r2SCAN run on Gd₂AsO₅ (space group #85), (121) facet finished: specific surface energy = 0.85 J/m²
r2SCAN run on Al₃Au₂La (space group #191), (213̄1) facet finished: specific surface energy = 1.20 J/m²
r2SCAN run on MnGe2 (space group I4/mcm), (101) surface finished: specific surface energy = 0.90 J/m²
r2SCAN run on Pd₆Si (space group #63), (112) facet finished: specific surface energy = 1.56 J/m²
r2SCAN+rVV10 run on Nb₂Te₂Se (space group #12), (100) facet finished: specific surface energy = 0.30 J/m²
r2SCAN run on Ta₂LaSrO₃N₃ (space group #155), (011̄5) facet finished: specific surface energy = 1.41 J/m²
r2SCAN run on Hg₂AcO (space group #11), (102̄) facet finished: specific surface energy = 0.61 J/m²
r2SCAN run on Tb2PbN (space group P63/mmc), (20-21) surface finished: specific surface energy = 1.10 J/m²
r2SCAN run on GaPtSr₂ (space group #38), (001) facet finished: specific surface energy = 0.42 J/m²
r2SCAN+rVV10 run on CdBeGe₂As₄ (space group #121), (001) facet finished: specific surface energy = 0.96 J/m²
r2SCAN+rVV10 run on Cs2HgAsI6 (space group Fm-3m), (331) surface finished: specific surface energy = 0.22 J/m²
r2SCAN run on Ta₂Ti₃B₆ (space group #65), (131) facet finished: specific surface energy = 3.22 J/m²
PBEsol run on Nb₂TiC₂ (space group #166), (011̄8) facet finished: specific surface energy = 2.54 J/m²
r2SCAN run on Al₁₆Rh₇Ti₆ (space group #225), (111) facet finished: specific surface energy = 1.79 J/m²
PBEsol run on Al₃Sc₇ (space group #71), (105) facet finished: specific surface energy = 1.39 J/m²
r2SCAN run on monoclinic Ga₂CaO₄, (111̄) facet finished: specific surface energy = 1.22 J/m²
r2SCAN run on W₅Nb₁₁ (space group #221), (110) facet finished: specific surface energy = 2.60 J/m²
r2SCAN run on CoGe2 (space group Cmce), (210) surface, no spin finished: specific surface energy = 1.21 J/m²
r2SCAN+rVV10 run on Hf2S (space group P63/mmc), (10-11) surface finished: specific surface energy = 2.16 J/m²
r2SCAN run on Mg2WO5 (space group Cmcm), (100) surface finished: specific surface energy = 0.84 J/m²
r2SCAN run on BiLa₃O₆ (space group #148), (213̄4) facet finished: specific surface energy = 0.74 J/m²
r2SCAN run on AlAg₃ (space group #194), (112̄0) facet finished: specific surface energy = 1.04 J/m²
r2SCAN+rVV10 run on Nd₂PbSi₂Se₈ (space group #15), (100) facet finished: specific surface energy = 0.41 J/m²
r2SCAN+rVV10 run on Ba₈P₅Br (space group #82), (110) facet (remark: may be polar) finished: specific surface energy = 0.66 J/m²